AuBaGaNi [R3m, No. 160] / hybrid DFT (HSE06) / theoretical band gap Eg 0.0 eV
Pb4Se3S [Cm], on the lattice of Sn4Se3S / DFT (r2SCAN) / theoretical lowest direct bandgap 1.674 eV
CrB-type BV / DFT (LDA) / electronic density of states near the Fermi level (within about 0.2 eV) 0.312 states/eV per atom / Fermi-surface average of vF 3.971 10⁵ m/s
PSc4Te4 [C2/m, No. 12] / DFT (r2SCAN) / lowest zone-center optical phonon frequency (negative if imaginary) 68.56 cm^-1
GeSi3 [Cm, No. 8] / DFT-PBEsol / atomic volume 21 A^3/atom
Al2Rh3Y [P6/mmm, No. 191] / optB88-vdW / theoretical band gap Eg 0.0 eV
AgAuCuNbTe4 [P222, No. 16] / DFT-PBEsol / bulk elastic modulus 30 GPa
AlAs3Ga3P [P3m1, No. 156] / r²SCAN+D4 / atomic volume 22 A^3/atom
HfZrN [P3m1] / DFT-PBEsol / atomic volume 16 A^3/atom
As2GaIn3P2 [Amm2, No. 38], shear strain of +2.25% between the [100] and [010] directions / DFT-PBEsol / energy relative to the unstrained structure 0.848 meV/atom / shear component of the stress tensor 0.472 GPa
orthorhombic GeS [Pnma], +1.6% uniaxial strain along [001], other dimensions held / rVV10 (remark: without LO-TO splitting) / top zone-centre optical mode 310 cm^-1
AlB2-type B2Zr [P6/mmm, No. 191] / DFT (r2SCAN) / ρ 6.073 g/cm3 / mean distance to the closest neighbouring atom 2.069 Å / a 3.167 Å / cell parameter along the c axis 3.553 Å / mean interatomic distance between zirconium and its 12 nearest neighbouring atoms 2.549 Å [observed: density 6.09 g/cm³ (X-ray density), a = 3.17 Å (AlB2 type)]